First-principles data

polar orthorhombic Hf₀.₇₅Zr₀.₂₅O₂ (space group 29) with cation-site Sc at 6.25% and compensating O vacancies on 1.56% of the O sublattice (σ = 0, Hf₂₃Zr₇Sc₂O₆₃ SQS (one configuration), homogeneous P reversal through Pbcm, O anions traversing the metal planes) was studied in DFT (r2SCAN) (remark: the same calculation in r2SCAN+rVV10 missed its lab check; real films switch at far lower fields), where its intrinsic coercive field from the path's steepest slope (forward) equals 18.4 MV/cm and its intrinsic coercive field from the path's steepest slope (backward) equals 18.3 MV/cm.
Within HSE06-D3(BJ) on r2SCAN+rVV10 geometries, a parallel bilayer of H-WTe2 on ZrS2 midway between AbC AbA and AbC BcB stacking (sites lettered from the bottom, anions in capitals, strained to a common lattice) (remark: not checked against measurements; rough, as the gap is nearly or fully closed; sensitive to the layer spacing, which this method didn't relax) is found to have an energy relative to AbC AbA stacking of 39.84 meV per unit cell.
an Al vacancy near the interface of SiO2 on the polar faces of Al0.25Ga0.75N (5.9 Å into the Al0.25Ga0.75N from interface 1, the metal face, (0001), of Al0.25Ga0.75N against SiO2, at a site bonded to 4 N) was studied in TASK (remark: one site in one model; a broken-symmetry spin state; the same calculation in HSE06 missed its lab check), where its effective correlation energy U (charge 0) equals 0.52 eV.
interstitial P in amorphous Ta₄N (largest-void insertion with ionic relaxation, mean of the per-site values) was studied in DFT (r2SCAN) (remark: not checked against measurements; a learned potential made the glass), where its solution energy (against bulk P) equals -2.50 eV.
CHNH(ads) → CH(ads) + NH(ads) on η2-phase CuAl(001), Al/Cu-terminated, Miller indices referred to axes b < c < a was studied in rev-vdW-DF2 (remark: this method missed its lab check), where its activation barrier from the adsorbed reactant equals 1.59 eV.
An O atom (bonded to 2 Ta of the surface) of adsorbed atomic O on adsorbate-free cubic-phase TaN(100) with structural distortion (adsorbed at a surface density of 0.65 × 10¹⁴ per cm²) was studied in RPBE ΔSCF on r2SCAN+rVV10 geometries (remark: its lab check passed, but had no case like this; the thin slab distorts; the surface is metastable, as it has a lower form; a lower magnetic state wasn't used; the slab is probably too thin, so it may be 0.4 eV off; a bond of the surface opens), where its core-level O 1s binding energy (from the Fermi level, calibrated to one measured line) equals 530.42 eV.
Within ωB97X-D3(BJ), an intermediate of the gas-phase ligand exchange YCl3 + SiH2Cl2 → YHCl2 + SiHCl3 (singlet, with both the old and the new bonds) is found to have a Y-Cl distance (bond that the reaction breaks) of 2.69 Å, a Y-Cl Mayer bond order (bond that the reaction breaks) of 0.45, a Si-H distance (bond that the reaction breaks) of 1.55 Å, a Si-H Mayer bond order (bond that the reaction breaks) of 0.71, a Y-H distance (bond that the reaction forms) of 2.19 Å and a Y-H Mayer bond order (bond that the reaction forms) of 0.21.
An O atom (neighbours Zn at 1.92 Å (which has 4 O), In at 2.05 Å (5 O), In at 2.12 Å (5 O); 2.5 Å from the defect) at an O vacancy (charge +2; the missing O was bonded to 3 In and 1 Zn; nearest metals In at 2.3 Å, In at 2.5 Å, In at 2.6 Å, In at 2.8 Å and Zn at 2.9 Å) in amorphous In-Zn oxide (In:Zn = 2:1) (1 eV broadening, energy scale calibrated to ZnO's measured peak) was studied in LAK with a full core hole on r2SCAN geometries (remark: such values missed their lab check; a learned potential made the glass; includes a lasting rearrangement of the glass), where its peak energy of the O K-edge absorption (5th of 5 peaks) equals 545.5 eV.
V_Ga–Hᵢ in zincblende gallium monoarsenide [#216] (most stable geometry for each charge state) was studied in hybrid DFT (HSE06), where its lowest principal value of the elastic dipole (positive if it expands the crystal) (charge -2, Fermi level at the valence band top) equals -4.7 eV, its middle principal value of the elastic dipole (positive if it expands the crystal) (charge -2, Fermi level at the valence band top) equals -2.9 eV and its highest principal value of the elastic dipole (positive if it expands the crystal) (charge -2, Fermi level at the valence band top) equals -2.9 eV.
The reaction C5H5* → C5H4* + H* (ligand's decomposition on a metal; following CpH → C5H5* + H) on Al(111) clean surface (1.10 nm² surface cell) was studied in r2SCAN+rVV10 (remark: not checked against measurements), where its reaction energy equals 0.83 eV and its reaction energy (to the product, at the best site found) equals 0.73 eV.
Within HSE06 at r2SCAN's lattice, N_O–Ti_Zr in m-zirconium(IV) oxide (charge +2, at a 3-fold site of O, C1 symmetry, local vibrational mode: the only one, mainly a stretch of O-N) (remark: its lab check passed, but had no case like this) is found to have a harmonic wavenumber of 1077 cm-1.
A Pb_In center in bixbyite diindium trioxide [#206] (In site with C2 symmetry, charge state +1, free-carrier scattering neglected, defect concentration 1 × 10²⁰ cm⁻³) was studied in PBEsol (partly with r2SCAN force constants) + T-matrix and Boltzmann transport (remark: the same calculation in r2SCAN missed its lab check on dopants that give free carriers; the defect's scattering is probably a little low), where its lattice thermal conductivity at 300 K (with only the defect's force-constant change) equals 12.6 W/(m K).
Within HSE06 on r2SCAN geometries, an O atom (bonded to 2 Ga and 1 Zn; 2.81 Å from the defect) at interstitial H (charge +1; as a hydroxyl; nearest metals Ga at 2.4 Å, Zn at 2.4 Å, Zn at 2.5 Å, Zn at 2.9 Å and Zn at 3.0 Å) in Ga-Zn-O in the amorphous phase (Ga:Zn at. ratio 1:2) (remark: such values missed their lab check; a learned potential made the glass; includes a lasting rearrangement of the glass) is found to have a quadrupole coupling C_Q of ¹⁷O of 4.10 MHz.
Within r2SCAN on HSE06 geometries, S_O–Sr_Hf in monoclinic hafnium(IV) oxide [#14] (charge +1, spin 1/2, on the O site with 3 Hf at a mean 2.08 Å, about C1 symmetry, nucleus: Sr with 6 O at 2.25 to 2.51 Å and 1 S at 2.74 Å, part of the defect, 2.74 Å from the atom with the most spin) (remark: this charge is never the stable one; the isotropic part lacks core polarization) is found to have an isotropic ⁸⁷Sr hyperfine coupling a of -3.69 MHz and an axial ⁸⁷Sr hyperfine coupling b (A∥ = a + 2b) of -2.12 MHz.
A Ga atom (bonded to 6 O; 3.65 Å from the defect) at interstitial H (charge +1; as a hydroxyl; nearest metals Ga at 2.5 Å, Ga at 2.6 Å, Ga at 2.6 Å, Ga at 3.1 Å and Ga at 3.2 Å) in amorphous In-Ga-Zn oxide (In:Ga:Zn = 1:4:1) was studied in DFT (r2SCAN) (remark: such values missed their lab check; a learned potential made the glass), where its quadrupole coupling C_Q of ⁷¹Ga equals 13.3 MHz and its field-gradient asymmetry η equals 0.72.
The etch step (*N)2SiF2 + HF(g) + HF(g) → (*N)SiF3 + *NH + HF(g) (HF breaking the Si-N back bond, with a second HF as the proton's relay; once the site has reacted with 1 HF; the site also has a dative bond to *NH2) on β-Si₃N₄(0001) at surface densities of 6.0 F nm⁻² and 6.0 NH nm⁻² (1.50 nm² surface cell) was studied in r2SCAN+rVV10 (remark: not checked against measurements; other bonds change too), where its reaction energy (from the separated reactants to the separated products) equals -1.65 eV, its reaction energy (from the separated reactants to the separated products, at the best site found) equals -1.72 eV, its reaction energy (from the separated reactants to the adsorbed products, before desorption) equals -2.07 eV and its desorption energy of the gaseous product equals 0.42 eV.
A Pt_Mg center in cubic MgZn₇Se₈ [#216] (ordered compound, μi set to the pure elements) was studied in r2SCAN with HSE06 band edges (remark: not checked against measurements), where its formation energy with Fermi level in mid gap equals 4.11 eV and its most stable charge with Fermi level in mid gap equals 0.00 e.
Within r2SCAN + T-matrix and Boltzmann transport, a Br_O center in wurtzite zinc monoxide (+1 charge state, 1 × 10²⁰ defects per cm³, excluding scattering by free carriers, isotropic average) (remark: this method missed its lab check on dopants that give free carriers; the defect's scattering is probably a little low) is found to have a reduction of the lattice thermal conductivity at 300 K of 37 % and an added thermal resistivity at 300 K of 12 m K/kW.
interstitial O near the interface of SiO2 on Si(111) (0.5 Å into the Si from interface 2, bonded to 2 Si at charge 0) was studied in DFT (r2SCAN) (remark: one site in one model; shallow levels aren't counted), where its stable charge across the gap of Si equals 0.00 e.
Within r2SCAN+rVV10//rev-vdW-DF2, the elementary step Ni(CH₂CHCH₂)* → Ni* + CH₂CHCH₂* on the Al-terminated NiAl(100) slab (remark: the same calculation in rev-vdW-DF2 missed its lab check) is found to have an activation barrier from the adsorbed reactant of 1.09 eV.
diamond(111), with one H on each top C atom, after adsorbing 1.1 O per nm² (0.88 nm² surface cell) was studied in r2SCAN+rVV10 (remark: from a provisional projection), where its mean ICOHP of the intact back bonds to C before the modification (surface C bonded to 1 O of the added atoms) equals -10.78 eV and its mean ICOHP of the intact back bonds to C after the modification (surface C bonded to 1 O of the added atoms) equals -10.71 eV.
Within LAK on r2SCAN geometries, an O atom (bonded to 2 In and 2 Zn; 2.22 Å from the defect) at an O vacancy (charge +2; the missing O was bonded to 3 In and 1 Zn; nearest metals Zn at 2.0 Å, In at 2.2 Å, In at 2.6 Å, Zn at 2.8 Å and In at 3.2 Å) in a-InGaZnO (In:Ga:Zn = 2:1:2) (remark: such values missed their lab check; a learned potential made the glass) is found to have a quadrupole coupling C_Q of ¹⁷O of -2.15 MHz.
Within LAK on r2SCAN geometries, an O atom (bonded to 2 In and 2 Zn; 3.49 Å from the defect) at an O vacancy holding two H (charge +2; as one H on metal and a hydroxyl; the missing O was bonded to 2 In and 2 Zn; nearest metals Zn at 1.9 Å, In at 2.1 Å, Zn at 2.6 Å, In at 3.0 Å and In at 3.6 Å) in In-Zn-O in the amorphous phase (In:Zn at. ratio 1:1) (remark: such values missed their lab check; a learned potential made the glass) is found to have a quadrupole coupling C_Q of ¹⁷O of 2.84 MHz.
Within HSE06 on r2SCAN geometries, an O atom (bonded to 1 In, 1 Ga and 2 Zn; 2.87 Å from the defect) at an O vacancy holding two H (charge 0; as two H on metals; the missing O was bonded to 3 In and 1 Zn; nearest metals In at 2.0 Å, Zn at 2.3 Å, In at 2.5 Å, In at 2.5 Å and Zn at 2.6 Å) in a-InGaZnO (In:Ga:Zn = 2:1:3) (remark: such values missed their lab check; a learned potential made the glass) is found to have a quadrupole coupling C_Q of ¹⁷O of -2.06 MHz.
Within rev-vdW-DF2, I2 on Si-terminated MnP-type RhSi(011) (cell axes b < a < c) pre-covered with 8.8 Cl/nm² (surface cell area 1.58 nm²) (remark: this method missed its lab check on clean surfaces) is found to have an adsorption energy (negative if bound) of -0.72 eV.
EtOH adsorbed on AlN(0001), with three F for every four top Al atoms (coverage 1.00 per nm², intact) was studied in RPBE-D3//r2SCAN+rVV10 (remark: not checked against measurements; the slab has an unscreened polarization field; a bond of the surface opens), where its adsorption energy (negative if bound) equals -2.29 eV.
Zn on Ga's site next to interstitial F in wurtzite GaN [P63mc] (charge -1, Cs symmetry, local vibrational mode: the 2nd highest of 6, mostly of atoms other than the defect's F) was studied in HSE06 at r2SCAN's lattice (remark: may lie within the host's longitudinal optical band), where its harmonic wavenumber equals 761 cm-1.
Within HSE06 on r2SCAN geometries, an O atom (bonded to 2 In and 2 Ga; to 1 In and 2 Ga without the defect; 3.08 Å from the defect) at an O vacancy holding one H (charge +1; as H on metal; the missing O was bonded to 2 Ga and 1 Zn; nearest metals Ga at 1.7 Å, Zn at 2.2 Å, Ga at 2.2 Å, Zn at 2.8 Å and Ga at 3.2 Å) in a-InGaZnO (In:Ga:Zn = 2:3:1) (remark: such values missed their lab check; a learned potential made the glass; includes a lasting rearrangement of the glass) is found to have a quadrupole coupling C_Q of ¹⁷O of -2.65 MHz.
Within RPBE on rescaled r2SCAN geometries, a self-supporting film (orientation (111), thickness 0.76 nm) of cubic cobalt monosilicide [#198] (asymmetric 12-layer slab, Co-terminated top cut 0.71 Å above the underlying Si layer, ordered N adlayer of 3 atoms nm⁻² on top) (remark: not checked against measurements) is found to have an adsorption energy per N atom (against ½ N2, negative if bound, without zero-point energy) of 0.03 eV.
Within LDA on r2SCAN+rVV10 geometries, a shorted capacitor of polar (Pca21) Hf0.5Zr0.5O2 (111) between Ir(111) electrodes (6 cation planes thick, ordered alloy, fcc Ir strained to fit the film, abrupt single-domain model, polarization counted from cubic fluorite, with 1/2 O removed and 1/2 F added for each outermost cation at its top interface, polarized toward the top interface) (remark: not checked against measurements) is found to have a shift of the top interface's electron barrier from the stoichiometric interface's of -0.21 eV.
Within DFT (r2SCAN), interstitial Mo in amorphous La₂Si₂O₇ (charge state +4, averaged over the lowest-energy site in each cell) (remark: this method missed its lab check; a learned potential made the glass) is found to have a distance from Mo to its nearest atom of 1.79 Å.
Cl elimination from adsorbed SiCl₂I₂ to adsorbed SiClI₂ on Si-terminated ZrSi₂(021) (lattice axes c < a < b) was studied in optB88-vdW//rev-vdW-DF2 (remark: the same calculation in rev-vdW-DF2 missed its lab check; the path may rise further; only an estimate, as no saddle converged), where its activation barrier from the adsorbed reactant equals 0.09 eV and its energy of the transition state relative to the gas-phase reactant equals -0.69 eV.